Fe3N3H2 (space group Cmcm) by DFT-r2SCAN => average volume per atom 9.8 A^3/atom